1. initially adsorbate-free p(2×2) asymmetric-dimer Si(100) slab with F added at an areal density of 13.5 nm⁻², one impact of a neutral 25 eV Cl atom, incident along the normal, aimed at a point 0.1 Å from the highest Si atom, on a line that passes 1.30 Å from F 0.8 Å above the top and 1.50 Å from F 0.6 Å above the top, slab at 0 K: r2SCAN molecular dynamics (remark: one trajectory, not a mean) maximum depth d_max of Cl below the topmost host atom (negative above it) -1.09 Å, projectile–F distance of closest approach 1.70 Å, projectile–Si distance of closest approach 1.50 Å, energy of the most energetic Si recoil in the target 9.75 eV, energy of the most energetic F recoil in the target 3.93 eV